Computed values

[mBEEF] ferroelectric LiNbO3 (space group R3c), Si substituting for Li, 1 in 8: total magnetization of the cell = 3 Bohr magnetons, largest local magnetic moment (spin contribution) = 0.420 Bohr magnetons
[r²SCAN] Ti4NbCo5 (space group P4/mmm, No. 123), (101) surface plane, film thickness 11.4 Å (remark: doubtful): work function = 3.97 eV
[HSE06] RhAs2 (space group P21/c, No. 14), (001) surface plane, film thickness 8.4 Å: work function = 4.99 eV
[r²SCAN] Pd3Cu, film with its surfaces parallel to the (0001) planes, ~9 Å thick, outermost Cu replaced by Au: N(E) within ~0.2 eV of E_F = 1.178 states/eV per atom
[rev-vdW-DF2] TiSn2S6 (space group R-3, No. 148): E_f = -0.75 eV atom⁻¹
[r²SCAN] ZrCuGaSe3 (space group Cmcm, No. 63): theoretical lowest direct band-gap energy E_dir = 0.605 eV
[optB88-vdW] La3InO (space group R-3m, No. 166): N(E) within ~0.4 eV of E_F = 0.733 states/eV per atom
[r²SCAN] MgYZn (space group P-62m), (10-10) surface, 12.9 Å film: ⟨d_NN⟩ = 2.874 Å, separation of the film's two opposite outermost atomic planes = 11.51 Å, minimum interatomic distance = 2.764 Å